Calculated properties

When Lu6TeO12 [R-3] (lattice parameters set to Y6TeO12 values) is calculated with HSE06, the calculated minimum vertical band gap is 4.678 eV.
We ran B3LYP on AlGa3Se6 [P1] (on the lattice of AlGa3S6) and found that its calculated minimum vertical band gap is 2.366 eV.
We ran DD-RSH-CAM on Li2ThBr6 [P-31m] and found that its calculated minimum vertical band gap is 6.705 eV.
We ran r²SCAN on KTlPb2Cl6 [R3] (+3% biaxial strain in the (10-10) plane, other dimensions held) and found that its calculated minimum vertical band gap is 3.545 eV.
We ran LDA on layered LiRhO2 [R-3m] and found that its calculated minimum vertical band gap is 1.363 eV.
We ran HSE06 on Ba2NF [R-3m] (pressure: 8 GPa) and found that its calculated minimum vertical band gap is 1.603 eV.
When K5AuI4 [I4/mmm] is calculated with TASK, the calculated minimum vertical band gap is 5.246 eV.
When Ba2AuSb [Fm-3m] is calculated with M06-HF, the calculated minimum vertical band gap is 5.431 eV.